Crystal & Space group & System & Theory & Remark & Result \\
\hline
gas-phase reaction Nb(OMe)5 + NH3 → Nb(NH2)(OMe)4 + MeOH & - & - & ωB97M(2)//PBE0-D3(BJ) & not checked against measurements; the saddle lies below the separated products; the barrier from the reactants' complex may be much higher & one-step activation enthalpy at 298 K relative to the separated reactants 13.7 kJ/mol \\
3.12 cat.% Si-doped tetragonal Hf$_{0.5}$Zr$_{0.5}$O$_2$ (P42/nmc) with 1.56% uncompensated O vacancies per O site & - & stress-free, Zr$_{16}$Hf$_{15}$SiO$_{63}$ SQS supercell, one configuration & r2SCAN+rVV10 & - & effective number of nearest neighbors of Si 4.0; average bond length l$_{av}$ of Si 1.674 Å; effective number of nearest neighbors of Hf 6.5; average bond length l$_{av}$ of Hf 2.131 Å; effective number of nearest neighbors of Zr 6.5; average bond length l$_{av}$ of Zr 2.152 Å \\
In-Ga-Zn oxide (amorphous, 10:1:1 metal atomic ratio) & - & In atom (neighbours O at 2.04, 2.13, 2.19 and 2.38 Å; H at 1.73 Å; nearest metal Zn at 3.15 Å; 1.73 Å from the defect) at interstitial H (charge -1; as H on metal; nearest metals In at 1.7 Å, In at 2.2 Å, Zn at 2.3 Å, Zn at 3.4 Å and In at 3.5 Å) & HSE06 on r2SCAN geometries & such values missed their lab check, which had only other elements; a learned potential made the glass; usually not the lowest form at this charge; includes a lasting rearrangement of the glass & C_Q (e²qQ/h) of ¹¹⁵In -304 MHz; quadrupole asymmetry parameter η 0.76 \\
amorphous Si$_3$N$_4$, surface groups: 4.3 NH$_2$/nm² + 4.3 NH/nm² & - & reaction [C2H3O2]* + Hf(NO3)4 → NO3* + [C2H3O2]Hf(NO3)3 at a full inhibitor layer of acetic acid (bound by AcOH + NH2* → C2H3O2* + NH3; 4.3 per nm²), 10 Pa gas pressure, 1.16 nm² cell & transition-state theory on r2SCAN+rVV10 & not checked against measurements; from a constrained structure, not a true saddle; its edge-sharing tetrahedra may be unusually reactive; one patch of a glass that a learned potential made; the slab has a lower form; with estimated vibrations & log₁₀ of the Arrhenius prefactor for the surface reaction starting from the adsorbed state, in s⁻¹, at 250 °C 13.1; log k (base 10, k in s⁻¹) for the surface reaction from the adsorbed state at 250 °C -13.5 \\
HfZrO$_4$ & Cmmm, no. 65 & W$_{Zr}$ defect & r²SCAN & the spin is unsure & m$_{loc}$(W), q = -1, PAW-sphere projection 2.43 Bohr magnetons \\
SiMe2Cl2 adsorbed on bare RuAl(110) & - & 1.00 intact molecules per nm² & r2SCAN+rVV10 & at best metastable, as a reacted form is lower in r2SCAN+rVV10 & total Bader charge summed over the adsorbate atoms, net of nuclear charge -0.02 e; adsorption-induced work function change -1.42 eV \\
O⁻ production by DEA to gas-phase MoOFCl with MoFCl as the neutral fragment & - & - & ωB97M-V//ωB97X-D3(BJ) & not checked against measurements & thermodynamic threshold energy at 0 K 5.12 eV \\
(010) YF$_3$ & - & reaction YCl* + 2 F* → Y vacancy + YF2Cl(g) at a top Y atom (originally bonded to 8 F), lateral cell area of 1.66 nm² & ωB97M-V//r2SCAN+rVV10 & not checked against measurements & E$_{des}$ of the etch product 6.57 eV \\
cluster of 2 Ni atoms on a MoSe$_2$ monolayer & - & lowest-energy structure found, unreacted with the surface & HSE06+D3(BJ)//r2SCAN+rVV10 & the same calculation in r2SCAN+rVV10 missed its lab check; rests on an intact structure that is metastable against reacting with the surface & per-atom dissociation energy of the supported cluster into isolated adatoms -0.18 eV; detachment energy of one atom to an isolated adatom -0.36 eV; average energy per atom needed to remove all atoms of the cluster from the surface to vacuum as free atoms 1.94 eV \\
surface reaction Al(CH$_3$CH(CH$_2$)CH$_3$)2(acac)(ads) → Al(CH$_3$CH(CH$_2$)CH$_3$)(acac)(ads) + CH$_3$CH(CH$_2$)CH$_3$(ads) on Al/Ni-terminated NiAl(110) & - & acac: acetylacetonate & rev-vdW-DF2 & - & d$_{TS}$(Al-C), breaking bond 2.63 Å; TS imaginary mode frequency with a frozen slab (absolute value) 55 1/cm; total net Bader charge of the adsorbed species in the TS geometry -1.29 e; ZPE correction to the forward barrier -0.04 eV \\
Ir(111), with a quarter layer of O in fcc hollows (2×2) & - & C atom (bonded to 3 H and O) of intact adsorbed SiMe3(OMe), coverage 0.98 per nm² & RPBE ΔSCF on r2SCAN+rVV10 geometries & not checked against measurements; a bond of the surface opens & core-level C 1s binding-energy shift (relative to C bonded to 3 H and O in gaseous SiMe3(OMe), after adding the adsorbate-free surface's work function) -0.98 eV \\
2H-WS2 & P63/mmc & In on W's site, with the pure elements as reservoirs & rev-vdW-DF2 with HSE06 band edges & not checked against measurements & defect formation energy at mid-gap 4.74 eV; favoured charge state with the Fermi energy at the middle of the band gap -1 e \\